Simulation summary

Calculations on the etch reaction LaF3(s) + 3 Hacac(g) → La(acac)3(g) + 3 HF(g) of crystalline LaF3 [P-3c1] with ωB97M-V//r²SCAN+rVV10 (remark: only r2SCAN+rVV10 has a lab check's verdict) yield a ΔE_overall per atom removed of 3.75 eV. Calculations on substitutional Mg on the Ga site in rhombohedral IGZO [R3m] (at the chemical-potential limit giving the lowest formation energy, Δμ(Mg) = -4.85 eV, Δμ(Ga) = -3.76 eV (elemental references)) with r²SCAN with HSE06 band edges + a polaron self-interaction correction (remark: not checked against measurements) yield a formation energy at the VBM for charge state 0 of 1.49 eV. With r²SCAN, we obtain for an O atom (bonded to 1 Ga and 2 Zn; 3.82 Å from the defect) at an O vacancy (charge 0; the missing O was bonded to 1 Ga and 2 Zn; nearest metals Ga at 1.5 Å, Zn at 1.6 Å, Zn at 2.6 Å, Ga at 2.9 Å and Zn at 3.7 Å) in non-crystalline In–Ga–Zn oxide with [In]:[Ga]:[Zn] = 1:3:6 (remark: such values missed their lab check; a learned potential made the glass; includes a lasting rearrangement of the glass) a C_Q (e²qQ/h) of ¹⁷O of 4.60 MHz and an asymmetry ηQ of the quadrupole coupling tensor of 0.67. With ωB97X-D3(BJ), we obtain for the precursor complex for gas-phase formation of MoO(NH2NH)(OH)Cl2 by addition of MoO2Cl2 and N2H4 (spin multiplicity 1) a r(H–N) of the scissile bond of 1.02 Å, a H–N Mayer BO (bond cleaved in the reaction) of 0.98, a separation of the molybdenum and nitrogen atoms between which the reaction forms a bond of 2.26 Å, a Mayer bond order of the Mo–N bond formed in the reaction of 0.53, a separation of the hydrogen and oxygen atoms between which the reaction forms a bond of 2.53 Å and a Mayer bond order of the H–O bond formed in the reaction of 0.00. Calculations on the reaction Mo(C6H6)* → Mo(cyclo[CCHCHCHCHCH])* + H* on tetragonal MoSi2(112) with non-spin-polarized r²SCAN+rVV10//rev-vdW-DF2 (remark: the same calculation in rev-vdW-DF2 missed its lab check; these minima needn't be the lowest) yield a forward activation energy from the local minimum immediately preceding the transition state of 2.024 eV and a reverse reaction barrier, Eb,rev, from the minimum reached by downhill relaxation from the TS to the product side of 0.956 eV. With transition-state theory on r²SCAN+rVV10 (no better than guessing on published processes), we obtain for the initial uptake of bis(ethylcyclopentadienyl)ruthenium after the inhibitor 1,3-dimethylimidazol-2-ylidene (100 Pa; a layer with a one-molecule gap in each cell wherever it stays) on bare Cu(111) vs. methylated a-SiO2 as a SiOCH model (2.8 nm⁻² Si-CH3, 1.4 nm⁻² OH) (under 10 Pa of precursor) (remark: this method missed its lab check on sticking probabilities; first steps on ideal surfaces, not a film's selectivity; one patch of a glass that a learned potential made; the slab may have a lower form; this approach missed its lab check on selectivity; uptake on Cu(111) is rough; uptake on SiOCH may be too high) a log10 of the ratio of the uptake rate on Cu(111) to that on SiOCH at 250 °C of 7.4 and a log10 of the ratio of the uptake rate on Cu(111) to that on SiOCH at 350 °C of 5.5. With PBE0-D3(BJ)//ωB97X-D3(BJ), we obtain for H⁺ fragment ion production via e⁻ + C2H5Cl → CH3CHCl + H⁺ + 2e⁻ in the gas phase (parent molecule: chloroethane) a 0 K thermochemical threshold energy of 17.56 eV. With r²SCAN+rVV10, we obtain for the 180° domain wall on the (11-20) plane in wurtzite CuBr (armchair inversion domain boundary, +3% biaxial strain perpendicular to the c axis) (remark: not checked against measurements) a σDW of 17.4 mJ/m², a domain-wall motion barrier per unit wall area of 46.2 mJ/m², a field for barrierless sideways motion of the domain wall as a whole at T = 0 K of 20 MV/cm and a domain-to-domain polarization change, ΔP of 53.6 μC/cm2. Calculations on orthorhombic HfCoAs [Pnma] (r2SCAN-optimized geometry with lattice parameters b < a < c) with HSE06 + Boltzmann transport with a constant mean free path (remark: the same calculation in r2SCAN missed its lab check; its Fermi surface is small, so slight doping could change this greatly) yield a Hall carrier density at 295 K from the absolute value of the average Hall coefficient of 0.119 ×10²² cm⁻³ and a Hall mobility per nanometre of carrier mean free path (T = 295 K) of 2.23 cm² V⁻¹ s⁻¹. Calculations on (Zn, Mo)-codoped AlN in the rocksalt structure (12.5% and 4.17% of cation sites, respectively) (stress-free, Al40Zn6Mo2N48 SQS supercell, one configuration) with LDA (remark: the same calculation in r2SCAN+rVV10 missed its lab check) yield an energy relative to the wurtzite phase of 210.4 meV per formula unit. With transition-state theory on ωB97M-V//r²SCAN+rVV10, we obtain for the reaction Hf(NMe2)4 → HfC8H24N4(H)* (in which the surface's O-H bond parts, with what it took from the surface in brackets; Hf(NMe2)4 = tetrakis(dimethylamido)hafnium) at a full inhibitor layer of acetylacetone (enol) (bound by Hacac + OH* → C5H7O2* + H2O; 3.3 per nm²), less one molecule per cell, on amorphous HfO2 film surface with an areal OH density of 6.7/nm² (cell footprint 1.19 nm², gas pressure set to 10 Pa) (remark: not checked against measurements; from a constrained structure, not a true saddle; one patch of a glass that a learned potential made; the product can fall back, so it assumes a further step that takes 1 s; the top may be a constrained point on the way into the layer; with estimated vibrations) a log10 of the net rate per site in s⁻¹ at 150 °C, for this reaction in the absence of competing ones of -12.6, a log10 of the net rate per site in s⁻¹ at 250 °C, for this reaction in the absence of competing ones of -14.2 and a log10 of the net rate per site in s⁻¹ at 350 °C, for this reaction in the absence of competing ones of -15.2. With r²SCAN+rVV10, we obtain for a surface F atom (bonded to 2 Ge; 0.7 Å below the surface's top heavy atom; one of 6 alike) of F-terminated rutile GeO2(110) (terminal F: 5.6 nm⁻², bridging F: 5.6 nm⁻²) a d_F-Ge of 1.92 Å. With r²SCAN+rVV10, we obtain for reconstructed hydroxylated hexagonal La2O3(0001) with OH groups after adsorption of 5.0 HF/nm² (periodic surface cell, 1.20 nm² in area) (remark: a rebuilt layer, which a real surface needn't reach) a vacuum potential energy step change from the unmodified surface, relative to the deep-slab potential of 0.72 eV. With TASK on r²SCAN geometries, we obtain for Ia-3 In2O3 containing 1.9×10²¹ Y atoms/cm³ in place of 6.25% of the In atoms (neutral dopants periodically arranged on sites of symmetry 2 with 6-fold oxygen coordination, undoped lattice constants from r2SCAN, SOC omitted) (remark: not checked against measurements; another form is close in energy, and other methods may prefer it) an energy shift upon doping of the lowest component of the split valence band maximum of -0.106 eV, a spectral weight of the lowest VBM-derived level of 18 %, a ΔE on doping of the 2nd-lowest split VBM level of -0.014 eV and a VBM spectral weight (second split component from the bottom) of 76 %. Calculations on In–O bond rupture by aqueous HCl attack on indium silicate modeled as the [In(OH)3–OSi(OH)3]⁻ cluster (pathway with the new ligand coordinating to the metal first, 3 additional explicit waters, preformed etchant complex at 1 mol/L) with ωB97M-V/SMD//B3LYP-D4 (remark: this method missed its lab check; includes the metal's uptake of water; the metal may hold too few waters; forms with a further bridge, which can be much lower, were left out) yield an electronic energy of the post-reaction complex with respect to the separated reactants of -135.1 kJ/mol. With harmonic transition-state theory on optB88-vdW//rev-vdW-DF2, we obtain for the elementary step CH2CC* + * → CH2C* + C* on Ru(0001) (remark: the same calculation in rev-vdW-DF2 missed its lab check on barriers) a lg(k_fwd/s⁻¹) at 200 °C of 2.1, a lg(k_fwd/s⁻¹) at 300 °C of 4.0, a lg(k_fwd/s⁻¹) at 400 °C of 5.3 and a log10 of the reverse rate coefficient in s⁻¹ per surface site at 300 °C, for unit coverages of the reacting species of -0.7.